Computed values

Hf4 Ni1 Sb1 (No. 124)
functional: DFT (PBEsol)
remark: without LO-TO splitting
ω_max(Γ): 274 1/cm